Simulation summary

Crystal & Case & Theory & Remark & Lowest unoccupied level of the slab (after the step, with any gaseous product gone, relative to vacuum) [eV] \\
\hline
amorphous SiO2 with 1.4 free OH per nm² & etch step (*O)SiF3 + HF(g) → *OH + SiF4(g) (HF breaking the last Si-O back bond; once the site has reacted with 2 HF), at the Si that starts bonded to F at 1.56, F at 1.57, F at 1.58 and O at 1.59 Å, whose 1.59 Å bond breaks, 1.45 nm² cell & HSE06-D3(BJ)//r2SCAN+rVV10 & one patch of a glass that a learned potential made; one site of one small amorphous model; the surface is metastable, as it has a lower form & -1.63 \\